Simulation summary

At the PBEsol0 level, Cs3RbAu2AsP (space group Pm) (on the lattice of Cs3KAu2AsP) shows a theoretical minimum direct band gap of 2.103 eV.
According to HISS, BeZnSe2 (space group R-3m) (remark: doubtful) has a theoretical minimum direct band gap of 0.889 eV.
At the PBEsol level, Pb₃Nb₂O₈ (space group R3̄m, no. 166) shows a theoretical minimum direct band gap of 3.150 eV.
According to r2SCAN-L, C₆Br₄O₆Ru₂ (space group C2/m, no. 12) (at 0.5 GPa) has a theoretical minimum direct band gap of 2.385 eV.
At the TASK level, Ca6ZrSe8 (space group Fm-3m) (-0.75% biaxial strain in the (001) plane) shows a theoretical minimum direct band gap of 2.737 eV.
According to GW (G₀W₀@r2SCAN), LiVPtZn (space group F4̄3m, no. 216) (keeping the LiNbPtZn lattice) has a theoretical minimum direct band gap of 0.835 eV.
According to HSE06, ordered Sn₀.₁₂₅Ge₀.₆₂₅Si₀.₂₅ (space group Amm2, no. 38) has a theoretical minimum direct band gap of 0.296 eV.
At the TASK level, ScGaAlN₃ (space group I4mm, no. 107) (at 4 GPa) shows a theoretical minimum direct band gap of 1.657 eV.